DFT results

vaporization of solid CdBr2 according to 2 CdBr2(s) → Cd2Br4(g), layered structure, space group R-3m, 1 formula unit per primitive cell | rev-vdW-DF2 (remark: this method missed its lab check on differences between like compounds; the volume may be wrong, to judge by measurements) | vibrational zero-point energy of the vapour relative to the solid: -2.2 kJ mol⁻¹
solid Fe(C14H8F6) (C14H8F6 has SMILES FC1(F)C(F)(F)C(F)([c-]2cccc2)C1(F)[c-]1cccc1), molecular crystal, space group P21/c, 4 formula units per primitive cell | rev-vdW-DF2 (remark: this method missed its lab check on differences between like compounds) | vibrational zero-point energy of the vapour relative to the solid: -2.6 kJ mol⁻¹